Simulation summary

| Crystal | Space group | System | Theory | Remark | Result |
|---|---|---|---|---|---|
| Mg4La5Al | No. 123 | neutral Mg-on-Al antisite, supercell of 40 atoms | DFT-LDA | - | near-Fermi-level density of states (DOS, window half-width ≈ 0.4 eV) 1.018 states/eV per atom |
| TaRuCo2 | No. 139 | neutral Ta vacancy, supercell of 32 atoms | r²SCAN+SOC | - | near-Fermi-level density of states (DOS, window half-width ≈ 0.4 eV) 1.127 states/eV per atom |
| SrRuIrSi2 | No. 119 | substitutional Ag on the Ru site, 1 of 5 replaced | GGA-PBEsol | - | near-Fermi-level density of states (DOS, window half-width ≈ 0.4 eV) 0.381 states/eV per atom |
| Nb3Ru | No. 225 | neutral interstitial H atom, supercell of 32 atoms | AM05 | - | near-Fermi-level density of states (DOS, window half-width ≈ 0.4 eV) 0.579 states/eV per atom |
| Mg2In3MnS8 | No. 166 | neutral S self-interstitial, supercell of 28 atoms | r²SCAN | - | near-Fermi-level density of states (DOS, window half-width ≈ 0.4 eV) 0.107 states/eV per atom; spin polarisation in the vicinity of the Fermi level 89.24 %; total spin moment m_s of the cell 8 Bohr magnetons; highest spin moment of any atom 3.864 Bohr magnetons |
| Mo2P3 | No. 187 | substitutional Se on the P site (6-fold site), 1 of 21 replaced | HSE | - | near-Fermi-level density of states (DOS, window half-width ≈ 0.4 eV) 0.219 states/eV per atom |
| L21 TiCu2In | - | neutral Cu-on-Ti antisite, supercell of 32 atoms | GGA-PBEsol | - | near-Fermi-level density of states (DOS, window half-width ≈ 0.4 eV) 0.471 states/eV per atom |
| AuSb4Te7 | No. 164 | substitutional Sn on the Sb site (site 2 of 2), 1 of 12 replaced | optB88-vdW | - | near-Fermi-level density of states (DOS, window half-width ≈ 0.4 eV) 0.408 states/eV per atom |
| HfIrCu4 | No. 216 | substitutional Pd on the Ir site, 1 of 4 replaced | r²SCAN | - | near-Fermi-level density of states (DOS, window half-width ≈ 0.4 eV) 0.544 states/eV per atom |
| Rh3CoAl4 | No. 123 | - | MS1 | - | near-Fermi-level density of states (DOS, window half-width ≈ 0.4 eV) 0.243 states/eV per atom; spin polarisation in the vicinity of the Fermi level 26.73 %; highest spin moment of any atom 0.737 Bohr magnetons |
| Ti2PdZn | No. 216 | substitutional Sc on the Ti site (next to 4 Pd and 4 Ti), 1 of 16 replaced | GGA-PBEsol | - | near-Fermi-level density of states (DOS, window half-width ≈ 0.4 eV) 0.880 states/eV per atom; spin polarisation in the vicinity of the Fermi level 67.73 %; total spin moment m_s of the cell 15.11 Bohr magnetons; highest spin moment of any atom 1.102 Bohr magnetons |
| rock-salt CrN | Fm-3m | As substituting for Cr, 1 in 16 | r²SCAN | not the ground state | near-Fermi-level density of states (DOS, window half-width ≈ 0.4 eV) 0.176 states/eV per atom; spin polarisation in the vicinity of the Fermi level 37.42 %; total spin moment m_s of the cell 43.42 Bohr magnetons; highest spin moment of any atom 2.610 Bohr magnetons |
| MgPtAl | No. 62 | neutral Mg vacancy, supercell of 24 atoms | GGA-PBEsol | - | near-Fermi-level density of states (DOS, window half-width ≈ 0.4 eV) 0.364 states/eV per atom |
| Mg4Pt2InAl | No. 187 | substitutional Zn on the In site, 1 of 4 replaced | HSE | doubtful | near-Fermi-level density of states (DOS, window half-width ≈ 0.4 eV) 0.275 states/eV per atom |
| Sc2ZrAl5 | No. 139 | - | GGA-PBEsol | doubtful: it relaxed to a cell whose proportions differ from the given one's by over 8% | near-Fermi-level density of states (DOS, window half-width ≈ 0.4 eV) 0.511 states/eV per atom |
| A15 Mo3Pt | Pm-3n | Cu substituting for Pt, 1 in 8 | HSE | - | near-Fermi-level density of states (DOS, window half-width ≈ 0.4 eV) 0.748 states/eV per atom |
| B2 FeAl | - | substitutional Sn on the Fe site, 1 of 16 replaced | r²SCAN | doubtful: the cells may be in different spin or electronic states, so their differences needn't come from the stated change | near-Fermi-level density of states (DOS, window half-width ≈ 0.4 eV) 0.694 states/eV per atom; spin polarisation in the vicinity of the Fermi level -60.76 %; total spin moment m_s of the cell 18.29 Bohr magnetons; highest spin moment of any atom 2.276 Bohr magnetons |
| MgHfPd2 | No. 194 | substitutional Au on the Pd site, 1 of 16 replaced | GGA-PBEsol | - | near-Fermi-level density of states (DOS, window half-width ≈ 0.4 eV) 0.592 states/eV per atom |
| TiPdIn | No. 189 | - | r²SCAN+SOC | - | near-Fermi-level density of states (DOS, window half-width ≈ 0.4 eV) 0.710 states/eV per atom |
| YB6 | No. 221 | - | GGA-PBEsol | - | near-Fermi-level density of states (DOS, window half-width ≈ 0.4 eV) 0.124 states/eV per atom |
| TaNbMo5P7 | No. 156 | substitutional As on the P site (site 2 of 7), 1 of 21 replaced | optB88-vdW | - | near-Fermi-level density of states (DOS, window half-width ≈ 0.4 eV) 0.439 states/eV per atom |
| Ti4BTe2 | No. 87 | - | HSEsol | - | near-Fermi-level density of states (DOS, window half-width ≈ 0.4 eV) 0.627 states/eV per atom |
| CaPd2PAs | I4mm | - | AM05 | - | near-Fermi-level density of states (DOS, window half-width ≈ 0.4 eV) 0.401 states/eV per atom |
| La2Zn7Ga | No. 115 | - | DFT-LDA | - | near-Fermi-level density of states (DOS, window half-width ≈ 0.4 eV) 0.553 states/eV per atom |
| Cu3BiS4 | No. 121 | - | r²SCAN | - | near-Fermi-level density of states (DOS, window half-width ≈ 0.4 eV) 0.590 states/eV per atom |
| Ti2V2CN3 | No. 166 | substitutional P on the N site (next to 6 V), 1 of 12 replaced | MS-B86bl | - | near-Fermi-level density of states (DOS, window half-width ≈ 0.4 eV) 0.374 states/eV per atom; spin polarisation in the vicinity of the Fermi level 7.81 %; total spin moment m_s of the cell 3.177 Bohr magnetons; highest spin moment of any atom 1.588 Bohr magnetons |
| Pt3In2 | No. 194 | substitutional Na on the In site (site 2 of 3), 1 of 16 replaced | r²SCAN | - | near-Fermi-level density of states (DOS, window half-width ≈ 0.4 eV) 0.291 states/eV per atom |
| Sn2GeSi2 | No. 2 | substitutional Pb on the Sn site (next to 1 Ge, 2 Si and 1 Sn), 1 of 12 replaced | r²SCAN | - | near-Fermi-level density of states (DOS, window half-width ≈ 0.4 eV) 0.071 states/eV per atom |
| Ni5GaSe8 | No. 119 | substitutional N on the Se site (next to 1 Ga and 3 Ni), 1 of 16 replaced | r²SCAN+rVV10 | - | near-Fermi-level density of states (DOS, window half-width ≈ 0.4 eV) 0.575 states/eV per atom |
| Ba4CaNb3O12 | No. 229 | substitutional Ta on the Nb site, 1 of 6 replaced | r²SCAN-L | - | near-Fermi-level density of states (DOS, window half-width ≈ 0.4 eV) 0.277 states/eV per atom |
| Hf2VC3 | No. 164 | substitutional N on the C site (next to 3 Hf and 3 V), 1 of 12 replaced | GGA-PBEsol | - | near-Fermi-level density of states (DOS, window half-width ≈ 0.4 eV) 0.340 states/eV per atom |
| V6MoAl | No. 38 | substitutional Ni on the Al site, 1 of 4 replaced | HSE | - | near-Fermi-level density of states (DOS, window half-width ≈ 0.4 eV) 0.767 states/eV per atom |